First-principles data

At the PBEsol on r²SCAN+rVV10 geometries level, a shorted capacitor of polar (Pca21) Hf0.5Zr0.5O2 (001) between O-ended RuO2(100) electrodes (8 cation planes thick, ordered alloy, rutile RuO2 strained to fit the film, abrupt single-domain model, polarization counted from cubic fluorite, with 1/2 O added for each outermost cation at its top interface, polarized toward the top interface) (remark: not checked against measurements; sensitive to spin in the reference capacitor; the reference film became distorted at an interface) shows a change in electron barrier height at the top interface relative to the stoichiometric interface of 1.79 eV.

At the HSE06 on r²SCAN+rVV10 geometries level, a bilayer of GaSe-type GaInS2 (S-In-Ga-S from the bottom) on GaSe in AbbA BaaB stacking (stacking listed bottom to top, anions in uppercase, layers strained to a common in-plane lattice constant) (remark: not checked against measurements) shows a valence band maximum with respect to the top-side vacuum level, at 0.17 of the Γ→K distance of -5.869 eV, a wavefunction weight on layer 1 from the bottom at the valence band edge E<sub>v</sub> of 85 %, a wavefunction weight on layer 2 from the bottom at the valence band edge E<sub>v</sub> of 15 %, a conduction band minimum at Γ relative to the top vacuum level of -3.890 eV, a contribution of layer 1 from the bottom to the conduction band minimum of 5 % and a contribution of layer 2 from the bottom to the conduction band minimum of 95 %.

At the r²SCAN+rVV10 level, the reaction P-O + HBr → P-Br + H-O of one molecule with one P-O bond in P-doped silica glass (PSG, atomic P/Si = 1/8, Si<sub>32</sub>P<sub>4</sub>O<sub>74</sub> supercell) (molecule alongside, prior to cleavage of one 1.6 Å bond chosen for its low-lying saddle point, between the attacked P (bonded to 4 O) and the leaving O (bonded to 2 P, angle at O 133°)) (remark: the glass is a bond-switching model) shows a d(P–O) between the attacked and leaving atoms of 1.56 Å, a distance between the attacked P and the Br of the molecule of 3.42 Å, a distance between the Br of the molecule and the transferred H of 1.69 Å and an O(leaving)–H(transferred) distance of 2.77 Å.

According to optB88-vdW//rev-vdW-DF2, RuCl2(CO)3 adsorbed on Al-precovered Ru(0001) with 13.2 Al atoms per nm² (surface cell area 1.59 nm²) (remark: the same calculation in rev-vdW-DF2 missed its lab check on clean surfaces; an adsorbed state may be short-lived; it may split as it lands; the search may have missed a lower arrangement of the layer) has an adsorption energy, with more negative values meaning stronger binding of -3.90 eV.

At the r²SCAN+rVV10 level, hexafluorobutadiene adsorbed on aminated monoclinic HfO2(001), with 3.8 bridging NH2 and 3.8 bridging OH per nm² (molecular adsorption, coverage 0.95 nm⁻²) (remark: not checked against measurements; the surface is metastable, as it has a lower form; at best metastable, as a reacted form is lower in r2SCAN+rVV10) shows an E<sub>ad</sub> (negative values indicate attraction to the surface) of -0.60 eV.

According to r²SCAN, zinc blende GaN with Mg on 8.33% of the cation sites and Ge on 8.33% of the cation sites (stress-free, one quasi-random Ga40Mg4Ge4N48 cell) (remark: the same calculation in HSE06 missed its lab check) has a theoretical energy band gap (counting any defect levels) of 1.87 eV.

According to RPBE, CoFe (Pm-3m) (tensile loading in the [111] direction, uniaxial stress state) has a true stress at 1% elongation of 2.91 GPa, a true stress at 2.5% elongation of 6.73 GPa, a true stress at 5% elongation of 11.9 GPa, a true stress at 7.5% elongation of 15.8 GPa, a true stress at 10% elongation of 18.7 GPa and a true stress at 12.5% elongation of 21.0 GPa.

At the rev-vdW-DF2 level, SiHI<sub>2</sub> adsorbed on Si-terminated MnP-type RhSi(011) (axes b < a < c) precovered with 12.6 Si per nm² (1.58 nm² surface supercell) (remark: this method missed its lab check on clean surfaces; the search may have missed a lower arrangement of the layer) shows a formation energy (gas-phase references: HI, SiH<sub>4</sub>, H<sub>2</sub>) of -2.43 eV.

According to HISS, a Si-site vacancy close to the SiO<sub>2</sub>/4H-SiC interface, model 4 with SiO<sub>2</sub> on both polar faces (1.3 Å into the 4H-SiC from interface 2, the C face, (000-1), of 4H-SiC against SiO2, at a site bonded to 4 C, Fermi level at the VBM of 4H-SiC, against Si) (remark: one site in one model; the defect moves or rebonds away from this site; includes a wider rearrangement of the stack; not checked against measurements) has a defect formation energy E<sub>f</sub> for q = +2 of 0.11 eV.

At the HSE level, a Mn<sub>i</sub> center in ordered In<sub>0.125</sub>Al<sub>0.875</sub>N (Cm) (atomically ordered alloy, each species in equilibrium with its pure elemental phase) (remark: a lower state may be missing; a hybrid suits this metal reservoir poorly; not checked against measurements) shows a defect formation energy with E<sub>F</sub> halfway between the VBM and CBM of 3.41 eV, a defect charge state q (E<sub>F</sub> at midgap) of 2 e, a charge-state +3 formation energy (E<sub>F</sub> at the VB maximum) of -1.45 eV, a charge-state +2 formation energy (E<sub>F</sub> at the VB maximum) of -1.13 eV and a charge-state 0 formation energy (E<sub>F</sub> at the VB maximum) of 5.90 eV.

According to r²SCAN ΔSCF on r²SCAN+rVV10 geometries, a C atom (bonded to 3 H and Pt; C-Pt 2.06 Å; one of 2 alike) of intact adsorbed Pt(MeCp)Me3 on pristine GaAs(110) (0.74 nm⁻² coverage) (remark: its lab check passed, but had no case like this; partly dissociated, with a bond stretched by over 18%; a charge-transfer final state, so the main line may lie higher) has a C 1s binding energy (referenced to the vacuum level of the adsorbate-free surface, calibrated to one measured line) of 288.43 eV.

At the r²SCAN + transition-state theory level, amorphous indium gallium oxide (In:Ga = 1:2 in atomic ratio) with interstitial hydrogen (180-atom supercell, sample 7) (remark: a learned potential made the glass; not checked against measurements) shows an isotope ratio of diffusion coefficients D<sub>H</sub>/D<sub>D</sub> at T = 100 °C of 2.2 and an isotope ratio of diffusion coefficients D<sub>H</sub>/D<sub>D</sub> at T = 200 °C of 1.9.